crystal; functional; remark; result
Pm-3m NbO(100) on F-43m SiC(110); r²SCAN+rVV10 with HSE06 band edges; this method failed a lab check: a barrier's change between two metals on one substrate; "n-type SBH 0.31 eV; p-type SBH 1.91 eV"
Al3Sc(111) coating on AlF3(01−12) (rhombohedral trifluoride type); r²SCAN+rVV10 with HSE06 band edges; -; n-type SBH 2.33 eV
P63/mmc La(0001) on Pa-3 ZnSe2(100); r²SCAN+rVV10 with HSE06 band edges; this method failed a lab check: a barrier's change between two metals on one substrate; "n-type SBH 0.44 eV; p-type SBH 1.21 eV"
Ca2In in contact with GaN(000-1); r²SCAN with HSE06 band edges; this method failed its lab check; "n-type SBH 0.92 eV; p-type SBH 2.23 eV"
ErPt3 in contact with AlGaN2(000-1); r²SCAN with HSE06 band edges; "this method failed its lab check; 4f levels left out"; "n-type SBH 2.93 eV; p-type SBH 1.26 eV"
CuS2 in contact with Ge(100); r²SCAN with HSE06 band edges; this method failed its lab check; "n-type SBH 0.31 eV; p-type SBH 0.34 eV"
TaNi2 on Ge(111); r²SCAN with HSE06 band edges; this method failed its lab check; "n-type SBH 0.56 eV; p-type SBH 0.09 eV"
YPd3 in contact with diamond(111); r²SCAN with HSE06 band edges; this method failed its lab check; "n-type SBH 4.20 eV; p-type SBH 1.10 eV"